Calculated properties

According to r²SCAN, YGe3 (Cmcm) has a lowest E$_f$ (antisite pair) of 2.79 eV.
According to r²SCAN, orthorhombic Co2 Ge1 Hf1 (Cmcm) has a lowest E$_f$ (antisite pair) of 2.99 eV.
According to r²SCAN, inverse spinel NiGa$_2$O$_4$ (P4$_1$22) (elements: metals) has a lowest E$_f$ (antisite pair) of 0.28 eV.
At the r²SCAN level, LaFeSi2 (Cmcm) (elements: metals) shows a lowest E$_f$ (antisite pair) of 1.41 eV.
According to r2SCAN+rVV10, trigonal As2 Ca1 Zn2 (P$\bar{3}$m1) (elements: metals) has a lowest E$_f$ (antisite pair) of 2.81 eV.
According to r²SCAN, rhombohedral Ga2 Hf5 N3 (R$\bar{3}$m) has a lowest E$_f$ (antisite pair) of 3.76 eV.
At the r2SCAN+rVV10 level, orthorhombic Ag2 Ba1 S4 Sn1 (I222) (elements: metals) shows a lowest E$_f$ (antisite pair) of 1.25 eV.
At the r²SCAN level, CsCuThSe3 (Cmcm) (elements: metals) (remark: another defect is cheaper) shows a lowest E$_f$ (antisite pair) of 4.41 eV.
At the r²SCAN level, orthorhombic Fe1 Hf1 Si2 (Pbam) (elements: metals) shows a lowest E$_f$ (antisite pair) of 2.03 eV.
According to r²SCAN, orthorhombic O3 Po1 Sr1 (Pna2$_1$) has a lowest E$_f$ (antisite pair) of 0.69 eV.
At the r2SCAN+rVV10 level, hexagonal Ba1 Pt1 Sb1 (P$\bar{6}$m2) (elements: metals) shows a lowest E$_f$ (antisite pair) of 1.37 eV.
At the r2SCAN+rVV10 level, hexagonal Na1 Nb1 Te2 (P6$_3$/mmc) (elements: metals) (remark: another defect is cheaper) shows a lowest E$_f$ (antisite pair) of 4.04 eV.
According to HSE, orthorhombic O13 Pb4 Ta2 Ti2 (C222$_1$) (elements: metals) has a lowest E$_f$ (antisite pair) of 0.01 eV.
At the r²SCAN level, triclinic Bi4 Mg1 O8 (P$\bar{1}$) shows a lowest E$_f$ (antisite pair) of 0.86 eV.
At the r²SCAN level, Ni3Pt13 (Amm2) shows a lowest E$_f$ (antisite pair) of -0.14 eV.
At the r²SCAN level, tetragonal As1 La1 Rh1 (I4$_1$md) shows a lowest E$_f$ (antisite pair) of 1.90 eV.